{"formula": "B2 CdCa", "xc": "r²SCAN", "density of states within about 0.2 eV of the Fermi energy [states/eV per atom]": 0.652, "mean magnitude of the group velocity on the Fermi surface [10⁵ m/s]": 7.221}
{"formula": "Ga2Y", "sg": "No. 191", "case": "+3% uniaxial deformation along [0001]", "xc": "GGA-PBEsol", "density of states within about 0.2 eV of the Fermi energy [states/eV per atom]": 0.394, "mean magnitude of the group velocity on the Fermi surface [10⁵ m/s]": 6.576, "E(ε) − E(0) [meV/atom]": 5.177}
{"formula": "Pd", "xc": "GGA-PBE", "density of states within about 0.2 eV of the Fermi energy [states/eV per atom]": 2.236, "mean magnitude of the group velocity on the Fermi surface [10⁵ m/s]": 2.721, "arithmetic mean of the Voigt and Reuss shear moduli [GPa]": 40.18, "Young's modulus E in the Hill approximation [GPa]": 111.8, "c11 [GPa]": 196.3, "c12 [GPa]": 157.0, "measured": "shear modulus = 46.15 GPa (cubic, 298 K), Young's modulus = 117 GPa (cold worked), C11 = 226.2 GPa (280 K), C12 = 176.04 GPa (single crystal, 300 K)"}
{"formula": "1T-PtSe2", "case": "+1% uniaxial deformation along [0001]", "xc": "PBE+D3(BJ)", "density of states within about 0.2 eV of the Fermi energy [states/eV per atom]": 0.239, "mean magnitude of the group velocity on the Fermi surface [10⁵ m/s]": 4.629, "E(ε) − E(0) [meV/atom]": 0.227, "tension-positive uniaxial stress [GPa]": 0.444}
{"formula": "Co3Ti3Ge2Si", "sg": "No. 174", "case": "(0001) plane strained biaxially by -2%", "xc": "GGA-PBEsol", "density of states within about 0.2 eV of the Fermi energy [states/eV per atom]": 0.687, "E(ε) − E(0) [meV/atom]": 9.519, "mean in-plane normal stress in the tension-positive convention [GPa]": -6.150}
{"formula": "Ni2Pt2GeSi3", "sg": "No. 6", "case": "(001) plane strained biaxially by -1.6%", "xc": "GGA-PBE", "density of states within about 0.2 eV of the Fermi energy [states/eV per atom]": 0.343}
{"formula": "Ru5Ga3", "sg": "Cmmm", "xc": "GGA-PBEsol", "density of states within about 0.2 eV of the Fermi energy [states/eV per atom]": 0.740, "spin polarisation near the Fermi level [%]": -12.99, "maximum local spin moment [Bohr magnetons]": 1.313}
{"formula": "MnFeGe", "sg": "P63/mmc", "case": "+1% biaxial strain in the (0001) plane", "xc": "LDA", "density of states within about 0.2 eV of the Fermi energy [states/eV per atom]": 0.806, "spin polarisation near the Fermi level [%]": 4.62, "maximum local spin moment [Bohr magnetons]": 2.036, "E(ε) − E(0) [meV/atom]": 3.710, "mean in-plane normal stress in the tension-positive convention [GPa]": 5.298}
{"formula": "LaScNiO4", "sg": "I4mm", "case": "at 6 GPa", "xc": "revTPSS", "density of states within about 0.2 eV of the Fermi energy [states/eV per atom]": 0.267, "spin polarisation near the Fermi level [%]": -63.11, "maximum local spin moment [Bohr magnetons]": 0.331}
{"formula": "InLi", "sg": "No. 221", "xc": "PBE+SOC", "remark": "doubtful", "density of states within about 0.2 eV of the Fermi energy [states/eV per atom]": 0.314}
{"formula": "AuSn8Sb", "sg": "C222", "case": "+1.5% biaxial strain in the (001) plane", "xc": "AM05", "density of states within about 0.2 eV of the Fermi energy [states/eV per atom]": 0.468}
{"formula": "TaGe", "sg": "No. 216", "xc": "GGA-PBEsol", "density of states within about 0.2 eV of the Fermi energy [states/eV per atom]": 0.834, "mean magnitude of the group velocity on the Fermi surface [10⁵ m/s]": 3.770}
{"formula": "Co5IrMoTa", "sg": "No. 38", "case": "(001) plane strained biaxially by +1%", "xc": "r²SCAN", "remark": "doubtful", "density of states within about 0.2 eV of the Fermi energy [states/eV per atom]": 0.631, "spin polarisation near the Fermi level [%]": -10.50, "maximum local spin moment [Bohr magnetons]": 1.213}
{"formula": "HfNbCN", "sg": "R3m", "case": "-1.5% uniaxial strain along [0001], other dimensions held", "xc": "r²SCAN", "density of states within about 0.2 eV of the Fermi energy [states/eV per atom]": 0.320, "mean magnitude of the group velocity on the Fermi surface [10⁵ m/s]": 6.838}
{"formula": "Os", "sg": "P63/mmc", "case": "+2% uniaxial strain along [11-20]", "xc": "GGA-PBEsol", "density of states within about 0.2 eV of the Fermi energy [states/eV per atom]": 0.579, "mean magnitude of the group velocity on the Fermi surface [10⁵ m/s]": 7.874, "E(ε) − E(0) [meV/atom]": 10.66, "tension-positive uniaxial stress [GPa]": 12.17}
{"formula": "FeTe", "case": "sheet", "xc": "GGA-PBE", "remark": "doubtful", "density of states within about 0.2 eV of the Fermi energy [states/eV per atom]": 0.520, "spin polarisation near the Fermi level [%]": 13.49}
{"formula": "Sn2Ni3In2", "sg": "No. 12", "xc": "WC", "density of states within about 0.2 eV of the Fermi energy [states/eV per atom]": 0.606}
{"formula": "WN", "sg": "No. 194", "case": "(0001) plane strained biaxially by +1.5%", "xc": "GGA-PBEsol", "density of states within about 0.2 eV of the Fermi energy [states/eV per atom]": 0.319, "E(ε) − E(0) [meV/atom]": 10.84, "mean in-plane normal stress in the tension-positive convention [GPa]": 11.40}
{"formula": "VTa2CN2", "sg": "P3m1", "xc": "LDA", "density of states within about 0.2 eV of the Fermi energy [states/eV per atom]": 0.470}
{"formula": "MoOS", "sg": "No. 129", "xc": "GGA-PBE", "density of states within about 0.2 eV of the Fermi energy [states/eV per atom]": 0.528}
{"formula": "AlCuNi", "sg": "No. 156", "xc": "WC", "density of states within about 0.2 eV of the Fermi energy [states/eV per atom]": 0.533, "mean magnitude of the group velocity on the Fermi surface [10⁵ m/s]": 4.879}
{"formula": "CrTiC2", "sg": "No. 166", "case": "(11-20) plane strained biaxially by +0.8%", "xc": "GGA-PBEsol", "density of states within about 0.2 eV of the Fermi energy [states/eV per atom]": 0.478, "mean magnitude of the group velocity on the Fermi surface [10⁵ m/s]": 2.840, "E(ε) − E(0) [meV/atom]": 2.120, "mean in-plane normal stress in the tension-positive convention [GPa]": 5.051}
{"formula": "ordered Hf0.5Ti0.5Si", "sg": "No. 31", "xc": "PBE+D3(BJ)-ATM+SOC", "density of states within about 0.2 eV of the Fermi energy [states/eV per atom]": 0.278}
{"formula": "VTiSi2", "sg": "No. 25", "xc": "GGA-PBE", "density of states within about 0.2 eV of the Fermi energy [states/eV per atom]": 0.588, "mean magnitude of the group velocity on the Fermi surface [10⁵ m/s]": 4.457}
{"formula": "Sn2CuAu", "sg": "No. 164", "xc": "GGA-PBE", "density of states within about 0.2 eV of the Fermi energy [states/eV per atom]": 0.322, "mean magnitude of the group velocity on the Fermi surface [10⁵ m/s]": 11.71}
{"formula": "KLaRu2O6", "sg": "P4/mmm", "case": "+3.6% shear strain between [110] and [001]", "xc": "AM05", "density of states within about 0.2 eV of the Fermi energy [states/eV per atom]": 0.703}
{"formula": "NbZrCSi", "sg": "No. 160", "xc": "GGA-PBEsol", "density of states within about 0.2 eV of the Fermi energy [states/eV per atom]": 0.674, "mean magnitude of the group velocity on the Fermi surface [10⁵ m/s]": 3.602}
{"formula": "Ga3Lu", "sg": "No. 221", "xc": "SCAN", "density of states within about 0.2 eV of the Fermi energy [states/eV per atom]": 0.355, "mean magnitude of the group velocity on the Fermi surface [10⁵ m/s]": 8.321}
{"formula": "AuPt", "sg": "No. 123", "case": "(110) plane strained biaxially by +0.5%", "xc": "PBEsol+SOC", "density of states within about 0.2 eV of the Fermi energy [states/eV per atom]": 0.719, "mean magnitude of the group velocity on the Fermi surface [10⁵ m/s]": 5.166}
{"formula": "TaMoSe4", "case": "sheet, -1% uniaxial strain in its plane, at right angles to a shortest lattice vector", "xc": "GGA-PBEsol", "density of states within about 0.2 eV of the Fermi energy [states/eV per atom]": 0.588, "E(ε) − E(0) [meV/atom]": 1.013, "σ2D (uniaxial, tensile positive) [N/m]": -0.926}
{"formula": "InPdRb", "sg": "No. 216", "case": "P = 1.5 GPa", "xc": "LDA", "density of states within about 0.2 eV of the Fermi energy [states/eV per atom]": 0.499, "mean magnitude of the group velocity on the Fermi surface [10⁵ m/s]": 4.580}
{"formula": "Sn4Au2NiCo", "sg": "No. 12", "xc": "r²SCAN", "density of states within about 0.2 eV of the Fermi energy [states/eV per atom]": 0.479}